First-principles data

compound, system, functional, remark, "E_B(Mo 3d5/2) (E_F = 0, calibrated to one experimental line) [eV]", Mo 3d5/2 chemical shift referenced to the substrate's own Mo 3d5/2 line [eV], ΔBE_initial(Mo 3d5/2) vs. substrate peak [eV], Mo 3d5/2 final-state shift vs. the substrate line [eV]
pristine molybdenum (110) substrate, "surface Mo atom (bonded to 10 Mo, and to O of the adsorbate; 0.1 Å above the adsorbate-free surface's top heavy atom; one of 2 alike) beside the adsorbed product of the step OMe* → H2C=O* + H* (earlier: OMe is adsorbed alone), surface coverage 0.89 nm⁻²", r²SCAN ΔSCF on r²SCAN+rVV10 geometries, the product may have lower forms, 227.85, -0.05, 0.10, -0.15